Computed values

[r²SCAN ΔSCF on r²SCAN+rVV10 geometries] clean Mo(110), C atom (in C8H20N2Si; bonded to 2 H, N and C; C-N 1.46 Å, C-C 1.52 Å; one of 2 alike) of reacted SiH2(NEt2)2 (split into C8H21N2Si (on Mo) and H (on Mo)), at a coverage of 0.65/nm² (remark: its lab check passed, but had no case like this; other products may be lower): C 1s core-level binding energy relative to EF (calibrated against one experimental peak) = 285.64 eV
[HSE06 ΔSCF on r²SCAN+rVV10 geometries] fluorinated (1̄11) facet of m-HfO₂ (θ_F = 18.3 nm⁻²), C atom (bonded to 3 H and C) of intact adsorbed BuSH, at a coverage of 0.76/nm² (remark: its lab check passed, but had no case like this; the surface is metastable, as it has a lower form; a bond of the surface opens): C 1s binding energy (referenced to the vacuum level of the adsorbate-free surface, calibrated to one measured line) = 290.35 eV
[r²SCAN ΔSCF on r²SCAN+rVV10 geometries] clean Ir(111), C atom (bonded to H and 2 C, and to Ir of the surface; C-C 1.44 to 1.48 Å, C-surface Ir 2.23 Å) of intact adsorbed RuCp2, at a coverage of 0.98/nm² (remark: its lab check passed, but had no case like this; partly dissociated, with a bond stretched by over 18%; at best metastable, as a reacted form is lower): C 1s core-level binding energy relative to EF (calibrated against one experimental peak) = 284.18 eV
[PBEsol ΔSCF on r²SCAN+rVV10 geometries] Ru(0001)-p(2×2)-O (θ = 1/4, hcp sites), C atom (bonded to 2 H, C and Si) of intact adsorbed (3-aminopropyl)triethoxysilane, at a coverage of 0.57/nm² (remark: its lab check passed, but had no case like this): C 1s core-level binding energy relative to EF (calibrated against one experimental peak) = 284.82 eV
[r²SCAN ΔSCF on r²SCAN+rVV10 geometries] chlorinated α-Al2O3(0001), with 5.1 terminal Cl and 5.1 bridging OH per nm², C atom (in C2H5Zn; bonded to 2 H, C and Zn) of the adsorbed product of the step O-H* + ZnEt2 → O-ZnEt* + C2H6, coverage 0.73 per nm² (remark: its lab check passed, but had no case like this; the product may have lower forms): C 1s binding energy (referenced to the vacuum level of the adsorbate-free surface, calibrated to one measured line) = 289.59 eV
[PBEsol ΔSCF on r²SCAN+rVV10 geometries] clean GaN(101̄0) slab, C atom (bonded to O and W; one of 5 alike) of intact adsorbed W(CO)6, at a coverage of 1.01/nm² (remark: its lab check passed, but had no case like this; at best metastable, as a reacted form is lower; less sure, as electrons probably drifted into a level that the hole pulls down): C 1s binding energy (referenced to the vacuum level of the adsorbate-free surface, calibrated to one measured line) = 291.97 eV
[HSE06 ΔSCF on r²SCAN+rVV10 geometries] Si(100)-(2×1) with the dangling bond of every dimer atom saturated by one H, C atom (in C5H5; bonded to H and 2 C, and to Si of the surface) of the adsorbed product of the step Si-H* + CoCp2 → Si-C5H5* + CoH(C5H5), at a coverage of 0.85/nm² (remark: the product may have lower forms): C 1s binding energy (referenced to the vacuum level of the adsorbate-free surface, calibrated to one measured line) = 289.08 eV
[r²SCAN ΔSCF on r²SCAN+rVV10 geometries] clean Co(0001), C atom (bonded to 2 H, C and Ga; C-C 1.52 Å, C-Ga 2.00 Å) of intact adsorbed GaEt3, at a coverage of 1.19/nm² (remark: its lab check passed, but had no case like this; at best metastable, as a reacted form is lower): C 1s core-level binding energy relative to EF (calibrated against one experimental peak) = 283.22 eV
[r²SCAN ΔSCF on r²SCAN+rVV10 geometries] α-cristobalite SiO2(101) with 4.9 F per nm², C atom (bonded to 3 H and Al; one of 2 alike) of intact adsorbed AlMe2(OiPr), coverage 0.61 per nm² (remark: its lab check passed, but had no case like this): C 1s binding energy (referenced to the vacuum level of the adsorbate-free surface, calibrated to one measured line) = 289.59 eV
[HSE06 ΔSCF on r²SCAN+rVV10 geometries] bare β-Si3N4(10-10), C atom (in C6H6N; bonded to H and 2 C; one of 4 alike) of reacted aniline (split into C6H6N (on Si) and H (on N)), coverage 0.76 per nm² (remark: its lab check passed, but had no case like this; other products may be lower; less sure, as electrons probably drifted into a level that the hole pulls down): C 1s binding energy (referenced to the vacuum level of the adsorbate-free surface, calibrated to one measured line) = 291.12 eV
[r²SCAN ΔSCF on r²SCAN+rVV10 geometries] hydroxylated monoclinic ZrO2(-111), with 4.5 bridging OH per nm², C atom (in C6H17HfN2O; bonded to 3 H and C; one of 2 alike) of the adsorbed product of the step O-Hf(NEtMe)3* + H2O → O-Hf(NEtMe)2(OH)* + HNEtMe (earlier: Hf(NEtMe)4 binds at O-H and loses NEtMe as HNEtMe), coverage 0.75 per nm² (remark: its lab check passed, but had no case like this; the product may have lower forms): C 1s binding energy (referenced to the vacuum level of the adsorbate-free surface, calibrated to one measured line) = 289.28 eV
[RPBE ΔSCF on r²SCAN+rVV10 geometries] clean Cu(111), C atom (bonded to 3 H and Si; one of 3 alike) of intact adsorbed trimethyl(pyrrolidino)silane, at a coverage of 0.67/nm² (remark: its lab check passed, but had no case like this): C 1s core-level binding energy relative to EF (calibrated against one experimental peak) = 284.01 eV
[HSE06 ΔSCF on r²SCAN+rVV10 geometries] AlN(0001), with three F for every four top Al atoms, C atom (in C2H5; bonded to 3 H and C, and to Al of the surface) of reacted ZnEt2 (split into C2H5Zn (on F) and C2H5 (on Al)), coverage 1.00 per nm² (remark: its lab check passed, but had no case like this; the slab has an unscreened polarization field; the slab's own field lowers the top's lines by roughly 0.55 eV against the substrate's; other products may be lower): C 1s binding energy (referenced to the vacuum level of the adsorbate-free surface, calibrated to one measured line) = 290.89 eV
[r²SCAN ΔSCF on r²SCAN+rVV10 geometries] fluorinated (111)-oriented bixbyite In₂O₃ surface with 3.4 μ-F per nm², C atom (in C3H9Si; bonded to 3 H and Si; one of 3 alike) of reacted SiMe3Cl (split into C3H9FSi (with F from the slab, with no bond to the surface) and Cl (on In)), at a coverage of 0.56/nm² (remark: its lab check passed, but had no case like this; other products may be lower): C 1s binding energy (referenced to the vacuum level of the adsorbate-free surface, calibrated to one measured line) = 289.84 eV
[r²SCAN ΔSCF on r²SCAN+rVV10 geometries] clean Pt(111), C atom (in C2H5; bonded to 2 H and C, and to Pt of the surface; one of 2 alike) of reacted AlEt3 (split into C2H5Al (on Pt) and 2 × C2H5 (on Pt)), at a coverage of 0.94/nm² (remark: its lab check passed, but had no case like this; other products may be lower): C 1s core-level binding energy relative to EF (calibrated against one experimental peak) = 283.25 eV